Simulation summary

According to vdW-DF2, NMe3 adsorbed on bare RuO2(110) (coverage 0.85 per nm², intact) (remark: the same calculation in r2SCAN+rVV10 missed its lab check) has an adsorption energy (negative if bound) of -1.56 eV.

According to rev-vdW-DF2, Al(CH3)3(ads) on CH3-precovered Rh(111) with a CH3 areal density of 3.0 × 10^14 cm⁻² (in-plane cell area 1.01 nm²) (remark: this method missed its lab check on clean surfaces; the search may have missed a lower arrangement of the layer) has an adsorption energy (negative if bound) of -2.10 eV and a change in adsorption energy from the clean surface (positive if weaker) of 0.12 eV.